Simulation summary

GaP (gallium(III) phosphide), (Te(P)–V(Ga)) defect complex, charge +1, spin 3/2, about C3v symmetry, nucleus: Te with 3 Ga at 2.68 Å, part of the defect, 3.52 Å from the atom with the most spin by HSE06 (remark: the ground state is unsure; the isotropic part lacks core polarization; in a test radical the isotropic part was over 25% off the all-electron value) → ¹²⁵Te principal hyperfine coupling of smallest magnitude -578 MHz, second-largest-magnitude principal hyperfine constant of ¹²⁵Te -578 MHz, ¹²⁵Te hyperfine tensor eigenvalue largest in magnitude -730 MHz